{"formula": "bare Cu(100)", "case": "surface Cu atom (bonded to 8 Cu, and to C and Al of the adsorbate; 0.2 Å above the adsorbate-free surface's top heavy atom) beside the adsorbed product of the step AlMe3 → AlMe2* + Me*, coverage 0.99 per nm²", "xc": "PBEsol ΔSCF on r2SCAN+rVV10 geometries", "remark": "its lab check passed, but had no case like this; the product may have lower forms", "Cu 2p3/2 core-level binding energy relative to E_F (calibrated against one experimental peak) [eV]": 932.70, "ΔBE(Cu 2p3/2) vs. the substrate peak [eV]": -0.11}